Calculated properties

compound; system; functional; remark; vertical ionization energy [eV]; adiabatic ionization energy [eV]; adiabatic electron affinity (the anion is in loosely held pieces) [eV]; anion vertical detachment energy (the anion is in loosely held pieces) [eV]
gaseous SiCl2(OMe2); name: dichloro(dimethyl ether)silicon; ωB97M-V//ωB97X-D3(BJ); not checked against measurements; 8.63; 7.77; 0.67; 1.50